Calculated properties

Within DFT-PBEsol, Ni₅Rh₄Co₂ (P-1) is found to have a volume per atom of 11.7 A^3/atom.
ordered Ga₀.₅Al₀.₅As (P3m1) was studied in DFT-r2SCAN, where its lattice parameter a equals 3.999 Å and its lattice constant c equals 19.77 Å.